Computed values

We ran r²SCAN on ordered W₀.₅Mo₀.₅O₃ [Fm3̄m] and found that its lattice parameter a is 7.601 Å, its volumetric mass density is 5.683 g/cm3, its mean nearest-neighbour distance is 1.897 Å, its minimum distance from Mo to its nearest neighbors is 1.896 Å and its maximum distance from Mo to its first-shell neighbors is 1.896 Å.
When Ca2Hf2SiCl5 [Immm] (on the lattice of Sr2Hf2SiCl5) is calculated with PBE (remark: doubtful), the DOS near EF (about ±0.2 eV) is 0.264 states/eV per atom.
When TiMg₂GeO₆ [R3] (under 15 GPa) is calculated with r²SCAN, the mean atomic volume is 9 Å^3/atom.
When Fe₄MnV [P6₃mc] is calculated with SevenNet-0 (machine-learned potential), the C44 is 41.70 GPa, the Poisson's ratio (Voigt–Reuss–Hill average) is 0.326, the longitudinal wave velocity of the polycrystalline aggregate is 5.529 km s⁻¹, the transverse acoustic velocity vT in polycrystalline form is 2.809 km s⁻¹ and the θD from the mean sound velocity is 412.5 K.
As measured, NaSbO3 (brizziite, R-3) has a density of 4.95 g/cm³ (calculated from X-ray cell). We ran LDA on sodium antimonate [R3c] and found that its volumetric mass density is 5.704 g/cm3 and its lattice parameter a is 5.419 Å.
Measurements on unstrained NaH (rock salt, Fm-3m) find a density of 1.38 g/cm³ (direct determination). We ran PBE on B1 sodium hydride (-1% (001) biaxial strain) and found that its volumetric mass density is 1.428 g/cm3, its mean nearest-neighbour distance is 2.395 Å, its minimum distance from Na to its nearest neighbors is 2.395 Å, its maximum distance from Na to its first-shell neighbors is 2.433 Å and its εzz (z normal to the (001) plane) is 0.594 %.
When CdCaI₄ [P2/m] is calculated with PBE+D4 (remark: without LO-TO splitting), the maximum zone-center phonon frequency (no LO-TO splitting) is 205 cm-1.
We ran PBEsol on an ultrathin sheet of boron nitride and found that its valence band maximum below the vacuum level is 5.9 eV.
When cubic FeBaO₃ [Pm3̄m] is calculated with PBEsol, the ΔHf is -2.1 eV atom⁻¹.
We ran PET-OMat-S (machine-learned potential) on Zn₆SeS₂Te₃ [P31m] and found that its ΔHf is -0.6 eV atom⁻¹.
We ran LDA on WMoSSe3 [Cm] and found that its mean atomic volume is 19 Å^3/atom.
When ordered KTa₀.₅Nb₀.₅O₃ [P4/mmm] is calculated with PBEsol (remark: doubtful), the electron effective mass is 0.39 m_0.